* ligand redistribution GaF3(g) + Si2H6(g) → GaHF2(g) + SiH3SiH2F(g): PW6B95-D3(BJ)//ωB97X-D3(BJ) (remark: not checked against measurements) ΔH_rxn at 298 K -64.6 kJ mol⁻¹
* the gas-phase reaction PdCl2(tmeda) → PdCl(tmeda) + Cl, tmeda: tetramethylethylenediamine: PBE0-D3(BJ) initial-state Pd-Cl bond length for the ligand that is lost 2.268 angstrom, total bond order to the leaving ligand (Wiberg-Mayer analysis) 0.55, relaxed bond force constant k_relaxed for the bond that dissociates 186 N/m, net Bader charge on the leaving group in the reactant -0.54 e, electronic bond dissociation energy without fragment relaxation 356 kJ mol⁻¹
* dissociative electron attachment to gas-phase Al(SiCl3)Cl2 yielding Al(SiCl3)Cl⁻ + Cl: ωB97M-V//ωB97X-D3(BJ) (remark: not checked against measurements) thermochemical threshold at 0 K 2.16 eV
* Al-substituted 4H-SiC (P63mc, 2.78% of C atoms replaced, dopant density 1.3×10²¹ cm⁻³), periodic array of neutral dopants, site beside 4 Si (quasi-cubic), at the undoped r2SCAN lattice, site symmetry 3m, no spin-orbit coupling: DFT-r2SCAN (remark: not checked against measurements; another form is close in energy, and other methods may prefer it) doping-induced valence band edge shift (aligned at the host cores) -0.166 eV, valence-band-edge spectral weight after doping 78 %, proportion of the VBM wavefunction residing on Al 0.6 %, VBM spin splitting (minority − majority) 0.015 eV, energy shift of the bottom of the conduction band on doping, with the cores of the host atoms lined up 0.081 eV, conduction-band-edge spectral weight after doping 94 %
* gas-phase reaction SnH3(nPr) → SnH3 + nPr: ωB97M(2)//PBE0-D3(BJ) bond dissociation energy at 298 K (as an enthalpy) 278.3 kJ mol⁻¹
* the transition state of the gas-phase silylation MoCl5 + SiH2Cl2 → Mo(SiHCl2)Cl4 + HCl, doublet path: ωB97X-V r_Mo–Cl (breaking bond) 2.63 angstrom, Mayer bond order of the scissile molybdenum–chlorine bond 0.63, r_H–Si (breaking bond) 1.76 angstrom, Mayer bond order of the scissile hydrogen–silicon bond 0.26, distance between the Mo and Si atoms of the bond being made 2.85 angstrom, Mayer bond index for the forming Mo-Si bond 0.56
* gaseous Ta(NtBu)(NEtMe)2⁻, singlet, anion of: (tert-butylimido)bis(ethylmethylamido)tantalum: ωB97X-D3(BJ) zero-point energy E_ZP 9.404 eV
* α-cristobalite SiO2(101) terminated by 4.9 non-geminal single silanol groups per nm², reaction O-Zr(C5H5)(NMe2)2* + H → O-Zr(C5H5)(NMe2)* + HNMe2 (ligand's removal by a hydrogen atom; following O-H* + ZrCp(NMe2)3 → O-Zr(C5H5)(NMe2)2* + HNMe2; the grafted Zr is bonded to one O of the surface), 1.63 nm² cell: RPBE//r2SCAN+rVV10 (remark: not checked against measurements; the surface has already gained unpaired spins) energy barrier measured from the adsorbed state 0.05 eV
* clean molybdenum (110) surface, bis(cyclopentadienyl)dihydridomolybdenum adsorbed on a full inhibitor layer of (dimethylamino)trimethylsilane (bound by SiMe3(NMe2) → SiC5H14N* + ½ H2; 2.0 per nm²), less one molecule per cell,, 1.54 nm² cell: r2SCAN+rVV10 (remark: not checked against measurements) energy change on adsorption of the intact molecule (negative if bound) -2.67 eV
* gaseous HOCl, name: hypochlorous acid: ωB97X-D3(BJ) vibrational wavenumber in the harmonic approximation (mode 1 out of 3, lowest first) 800 cm-1, vibrational wavenumber in the harmonic approximation (mode 2 out of 3, lowest first) 1283 cm-1, vibrational wavenumber in the harmonic approximation (mode 3 out of 3, lowest first) 3823 cm-1
* gaseous ZnMe(OAc)⁺, doublet, cation of: (acetato)(methyl)zinc: ωB97X-D3(BJ) Hirshfeld charge on Zn 0.79 e, Hirshfeld fragment charge of the CH3 ligand 0.33 e, Hirshfeld charge on the acetato ligand -0.12 e, Hirshfeld spin on Zn 0.20, methyl Hirshfeld spin population 0.72, Hirshfeld spin population on the acetato ligand 0.08
* polar orthorhombic ZrO2 doped with 3.12% Ca (cation-site basis) with both compensating (1.56%) and uncompensated (3.12%) vacancies on the O sites, stress-free, one quasi-random Zr31CaO61 cell: r2SCAN+rVV10 mean net Bader charge of Ca 1.58 e, mean net Bader charge of Zr 2.61 e, mean net Bader charge of O -1.35 e